Formula; System; Method; Remark; Mean length of the bonds involved in the stretch [Å]
α-cristobalite SiO2(101) surface with 4.9 single silanol groups per nm²; "band of the O-H stretch of weakly hydrogen-bonded OH bonded to Si (the lower in wavenumber of 2 such; one mode per cell) at the reacting site before the step O-SiMe3* + HfCl4 → O-HfCl3* + SiMe3Cl (earlier: SiMe3(NMe2) binds at O-H and loses NMe2 as HNMe2), 1.6 nm² surface cell"; rev-vdW-DF2; -; 0.981
β-Si3N4(0001) with surface densities of 6.0 nm⁻² for NH2 and 6.0 nm⁻² for NH; band of the antisymmetric N-C stretch of CH3 bonded to N (2 modes per cell) at the reacting site after the step N-H* + Hf(NMe2)4 → N-Hf(NMe2)3* + HNMe2, 1.5 nm² surface cell; rev-vdW-DF2; the product may have lower forms; 1.451